DFT results

Compound	System	Theory	Remark	Change in adsorption energy relative to the clean surface (positive = weaker binding) [eV]
Co(CH₂CHCH₂)(CO)₃ on the Co/Si-terminated (100) surface of CoSi at an initial CH₃ coverage of 5.1 nm⁻²	supercell area of 1.56 nm²	RPBE//rev-vdW-DF2	the same calculation in rev-vdW-DF2 missed its lab check on clean surfaces; an adsorbed state may be short-lived	1.06
atomic O adsorbed on Rh(111) precovered with 1.3 hfac per nm²	1.57 nm² cell, hfac: hexafluoroacetylacetonate	r2SCAN+rVV10//rev-vdW-DF2	the same calculation in rev-vdW-DF2 missed its lab check on clean surfaces; the slab's lower magnetic state isn't used; the clean surface's cell may differ in width	0.06